DFT results

compound & symmetry & case & theory & remark & result & experiment \\
\hline
tetragonal SrAl$_{2}$ZrO$_{6}$ & #121 & - & SCAN & - & harmonic average of the effective mass of holes over crystal directions 1.006 m_0 & - \\
SnPbSSe & - & atomically thin sheet & revPBE & - & harmonic average of the effective mass of holes over crystal directions 0.192 m_0 & - \\
tetragonal TaSbO$_{5}$ & #107 & - & r2SCAN & doubtful & harmonic average of the effective mass of holes over crystal directions 1.504 m_0 & - \\
tetragonal BiOBr & - & - & PBE+D3(BJ) & - & harmonic average of the effective mass of holes over crystal directions 1.019 m_0 & - \\
monoclinic ordered GeS$_{0.25}$Se$_{0.5}$Te$_{0.25}$ & #6 & - & PBEsol & - & harmonic average of the effective mass of holes over crystal directions 0.307 m_0 & - \\
MgCd2Zn3O6 & Cm & +2.4% biaxial strain in the (100) plane & r2SCAN & - & harmonic average of the effective mass of holes over crystal directions 0.708 m_0; strain energy E$_{s}$ 6.501 meV per atom; ⟨σ$_{∥}$⟩ (tension positive) 3.379 GPa & - \\
monoclinic ordered Zr$_{0.5}$Ti$_{0.5}$O$_{2}$ & #11 & pressure: 6 GPa & LDA & doubtful: the cell's symmetry or starting geometry may have kept it from a lower structure & harmonic average of the effective mass of holes over crystal directions 1.931 m_0 & - \\
rhombohedral Cs$_{4}$BaBr$_{6}$ & #167 & +2.4% axial strain in the [11-20] direction & r2SCAN & doubtful & harmonic average of the effective mass of holes over crystal directions 2.301 m_0 & - \\
orthorhombic ordered PbZr$_{0.5}$Ti$_{0.5}$O$_{3}$ & #25 & - & rSCAN & doubtful & harmonic average of the effective mass of holes over crystal directions 0.543 m_0 & - \\
monoclinic SiCO$_{4}$ & #4 & - & PBE & doubtful & harmonic average of the effective mass of holes over crystal directions 2.673 m_0 & - \\
cubic ordered LiBr$_{0.75}$Cl$_{0.25}$ & #221 & under +3.38% shear between [001] and [110] & PBE & doubtful & harmonic average of the effective mass of holes over crystal directions 0.948 m_0 & - \\
orthorhombic LaHfNO$_{2}$ & #24 & - & r2SCAN & - & harmonic average of the effective mass of holes over crystal directions 1.158 m_0 & - \\
trigonal ScIn$_{3}$O$_{6}$ & #164 & - & r2SCAN+rVV10 & doubtful & harmonic average of the effective mass of holes over crystal directions 2.278 m_0 & - \\
monoclinic Al$_{6}$Sb$_{5}$As & #6 & +3% axial strain in the [100] direction & LDA & - & harmonic average of the effective mass of holes over crystal directions 0.164 m_0 & - \\
LaY2LuO6 & P3m1 & - & PBE & - & harmonic average of the effective mass of holes over crystal directions 1.216 m_0 & - \\
Ba2ZrTiO6 & P4/mmm & +2.4% biaxial strain in the (001) plane & PBEsol & doubtful & harmonic average of the effective mass of holes over crystal directions 1.234 m_0; strain energy E$_{s}$ 15.91 meV per atom & - \\
tetragonal ScTaO$_{4}$ & #115 & pressure: 5 GPa & LAK & - & harmonic average of the effective mass of holes over crystal directions 1.157 m_0 & - \\
monoclinic Sn$_{2}$CSiO$_{8}$ & #5 & biaxially strained by +3% in the (100) plane, cell otherwise fixed & PBE & doubtful & harmonic average of the effective mass of holes over crystal directions 8.442 m_0 & - \\
monoclinic ordered WS$_{1.2}$Se$_{0.8}$ & #8 & biaxially strained by -2.4% in the (001) plane & r2SCAN+D3(BJ) & - & harmonic average of the effective mass of holes over crystal directions 0.713 m_0; strain energy E$_{s}$ 10.38 meV per atom; ⟨σ$_{∥}$⟩ (tension positive) -3.838 GPa & - \\
orthorhombic Si$_{2}$As$_{2}$O & #36 & - & PBEsol+D3(BJ) & - & harmonic average of the effective mass of holes over crystal directions 0.623 m_0 & - \\
orthorhombic ordered W$_{0.25}$Mo$_{0.75}$S$_{2}$ & #44 & biaxially strained by +3% in the (010) plane & PBE+D3(BJ) & - & harmonic average of the effective mass of holes over crystal directions 0.596 m_0; strain energy E$_{s}$ 25.71 meV per atom; ⟨σ$_{∥}$⟩ (tension positive) 7.759 GPa & - \\
ZnCdGeSiO6 & R3 & - & WC & doubtful & harmonic average of the effective mass of holes over crystal directions 2.263 m_0 & - \\
cubic SrZrO$_{3}$ & #221 & - & LDA & doubtful & harmonic average of the effective mass of holes over crystal directions 1.211 m_0 & - \\
Mg5Zn2O7 & C2/m & - & PBE & doubtful & harmonic average of the effective mass of holes over crystal directions 1.117 m_0 & - \\
alpha-SnS & #62 & - & rVV10 & doubtful & harmonic average of the effective mass of holes over crystal directions 0.409 m_0 & hole mass 0.95 m_e (orthorhombic, density-of-states) \\
monoclinic V$_{2}$O$_{5}$ & #8 & in the Ta$_{2}$O$_{5}$ lattice & r2SCAN & doubtful & harmonic average of the effective mass of holes over crystal directions 1.587 m_0 & - \\
GaAl3B2P6 & Cm & -4.5% biaxial strain in the (100) plane & PBE & - & harmonic average of the effective mass of holes over crystal directions 0.391 m_0; strain energy E$_{s}$ 45.09 meV per atom; ⟨σ$_{∥}$⟩ (tension positive) -9.614 GPa & - \\
HfZrO4 & Pc & at 3 GPa & r2SCAN & doubtful & harmonic average of the effective mass of holes over crystal directions 2.614 m_0 & - \\
tetragonal BaPbZr$_{2}$O$_{6}$ & #107 & - & revTPSS & doubtful & harmonic average of the effective mass of holes over crystal directions 1.098 m_0 & - \\
GeTe & - & atomically thin sheet, isotropic in-plane strain of -3% & RPBE & - & harmonic average of the effective mass of holes over crystal directions 0.098 m_0; strain energy E$_{s}$ 13.27 meV per atom; mean in-plane 2D stress (positive = tensile) -1.501 N/m & - \\
β-SiC & - & +2% axial strain in the [110] direction & LDA (VWN) & - & harmonic average of the effective mass of holes over crystal directions 0.498 m_0 & unstrained SiC (3C, F-43m): hole mass 0.45 m_e \\
monoclinic Pb$_{4}$GeSe$_{3}$Te$_{2}$ & #8 & - & PW91 & - & harmonic average of the effective mass of holes over crystal directions 0.209 m_0 & - \\